Calculated properties

Ni2CuZn5 in I4/mmm was studied in r2SCAN, where its plasma frequency equals 7.03 eV, its rms Fermi velocity equals 7.86 ×10⁵ m/s, its resistivity times mean free path equals 8.10 ×10⁻¹⁶ Ω m², its lowest plasma frequency equals 6.89 eV, its highest plasma frequency equals 7.31 eV and its resistivity times mean free path along best axis equals 8.03 ×10⁻¹⁶ Ω m².
Au2YTe3 in C2/m, #12 was studied in r2SCAN+rVV10, where its plasma frequency equals 2.23 eV, its rms Fermi velocity equals 3.68 ×10⁵ m/s, its resistivity times mean free path equals 38.0 ×10⁻¹⁶ Ω m², its lowest plasma frequency equals 1.48 eV, its highest plasma frequency equals 3.10 eV and its resistivity times mean free path along best axis equals 19.5 ×10⁻¹⁶ Ω m².
LaPt2GaGe in P4/nmm was studied in r2SCAN, where its plasma frequency equals 4.53 eV, its rms Fermi velocity equals 5.40 ×10⁵ m/s, its resistivity times mean free path equals 13.4 ×10⁻¹⁶ Ω m², its lowest plasma frequency equals 2.89 eV, its highest plasma frequency equals 5.15 eV and its resistivity times mean free path along best axis equals 10.3 ×10⁻¹⁶ Ω m².
InY4C2S in P-6m2, #187 was studied in r2SCAN, where its plasma frequency equals 2.66 eV, its rms Fermi velocity equals 3.72 ×10⁵ m/s, its resistivity times mean free path equals 45.6 ×10⁻¹⁶ Ω m², its lowest plasma frequency equals 0.18 eV, its highest plasma frequency equals 3.26 eV and its resistivity times mean free path along best axis equals 30.7 ×10⁻¹⁶ Ω m².
Hg2Ag2I3 in C2/m, #12 was studied in r2SCAN+rVV10, where its plasma frequency equals 2.26 eV, its rms Fermi velocity equals 7.62 ×10⁵ m/s, its resistivity times mean free path equals 75.7 ×10⁻¹⁶ Ω m², its lowest plasma frequency equals 0.74 eV, its highest plasma frequency equals 3.04 eV and its resistivity times mean free path along best axis equals 44.3 ×10⁻¹⁶ Ω m².
Within r2SCAN, Au3Mg2Sc2 in R-3m, #166 is found to have a plasma frequency of 3.35 eV, a rms Fermi velocity of 3.86 ×10⁵ m/s, a resistivity times mean free path of 18.0 ×10⁻¹⁶ Ω m², a lowest plasma frequency of 3.24 eV, a highest plasma frequency of 3.40 eV and a resistivity times mean free path along best axis of 17.8 ×10⁻¹⁶ Ω m².
Within r2SCAN, Pt4La3As4 in Immm, #71 is found to have a plasma frequency of 2.77 eV, a rms Fermi velocity of 4.29 ×10⁵ m/s, a resistivity times mean free path of 29.2 ×10⁻¹⁶ Ω m², a lowest plasma frequency of 2.34 eV, a highest plasma frequency of 3.01 eV and a resistivity times mean free path along best axis of 24.3 ×10⁻¹⁶ Ω m².
Within r2SCAN, ZnY2S in Cmcm, #63 is found to have a plasma frequency of 3.27 eV, a rms Fermi velocity of 3.96 ×10⁵ m/s, a resistivity times mean free path of 19.7 ×10⁻¹⁶ Ω m², a lowest plasma frequency of 2.41 eV, a highest plasma frequency of 3.76 eV and a resistivity times mean free path along best axis of 15.9 ×10⁻¹⁶ Ω m².
Within r2SCAN, Ag12InAl3 in P4/mmm is found to have a plasma frequency of 7.80 eV, a rms Fermi velocity of 12.0 ×10⁵ m/s, a resistivity times mean free path of 10.1 ×10⁻¹⁶ Ω m², a lowest plasma frequency of 7.71 eV, a highest plasma frequency of 7.85 eV and a resistivity times mean free path along best axis of 9.91 ×10⁻¹⁶ Ω m².
Hf2RuAu6 in C2/m was studied in r2SCAN, where its plasma frequency equals 3.84 eV, its rms Fermi velocity equals 5.17 ×10⁵ m/s, its resistivity times mean free path equals 19.5 ×10⁻¹⁶ Ω m², its lowest plasma frequency equals 3.39 eV, its highest plasma frequency equals 4.10 eV and its resistivity times mean free path along best axis equals 16.6 ×10⁻¹⁶ Ω m².
GaZnCu2Sc4 in R-3m, #166 was studied in r2SCAN, where its plasma frequency equals 4.06 eV, its rms Fermi velocity equals 4.21 ×10⁵ m/s, its resistivity times mean free path equals 13.3 ×10⁻¹⁶ Ω m², its lowest plasma frequency equals 4.06 eV, its highest plasma frequency equals 4.08 eV and its resistivity times mean free path along best axis equals 13.1 ×10⁻¹⁶ Ω m².
Within r2SCAN, Ba2MgAg4Ga3 in P-4m2 is found to have a plasma frequency of 3.98 eV, a rms Fermi velocity of 4.54 ×10⁵ m/s, a resistivity times mean free path of 15.4 ×10⁻¹⁶ Ω m², a lowest plasma frequency of 3.27 eV, a highest plasma frequency of 4.29 eV and a resistivity times mean free path along best axis of 12.9 ×10⁻¹⁶ Ω m².
Ti4CuAlC2 in P-6m2 was studied in r2SCAN, where its plasma frequency equals 3.35 eV, its rms Fermi velocity equals 3.32 ×10⁵ m/s, its resistivity times mean free path equals 16.1 ×10⁻¹⁶ Ω m², its lowest plasma frequency equals 2.12 eV, its highest plasma frequency equals 3.82 eV and its resistivity times mean free path along best axis equals 12.9 ×10⁻¹⁶ Ω m².
Within r2SCAN, RhRuV2 in C2/m, #12 is found to have a plasma frequency of 3.33 eV, a rms Fermi velocity of 3.58 ×10⁵ m/s, a resistivity times mean free path of 18.3 ×10⁻¹⁶ Ω m², a lowest plasma frequency of 2.87 eV, a highest plasma frequency of 3.95 eV and a resistivity times mean free path along best axis of 13.5 ×10⁻¹⁶ Ω m².
Within r2SCAN, SnAg3Y2S6 in C2/m, #12 is found to have a plasma frequency of 1.92 eV, a rms Fermi velocity of 4.16 ×10⁵ m/s, a resistivity times mean free path of 58.1 ×10⁻¹⁶ Ω m², a lowest plasma frequency of 1.22 eV, a highest plasma frequency of 2.24 eV and a resistivity times mean free path along best axis of 46.1 ×10⁻¹⁶ Ω m².
Pd6ScY5 in Immm, #71 was studied in r2SCAN, where its plasma frequency equals 5.70 eV, its rms Fermi velocity equals 6.71 ×10⁵ m/s, its resistivity times mean free path equals 10.6 ×10⁻¹⁶ Ω m², its lowest plasma frequency equals 5.34 eV, its highest plasma frequency equals 5.96 eV and its resistivity times mean free path along best axis equals 9.69 ×10⁻¹⁶ Ω m².